DFT results

Compound, Space group, Method, Heat of formation [eV/atom]
monoclinic CuMoCl₄, "P2₁/c, #14", r2SCAN+U+rVV10, -1.00
monoclinic AgCrP₂S₆, "P2/c, #13", DFT (r2SCAN), -0.50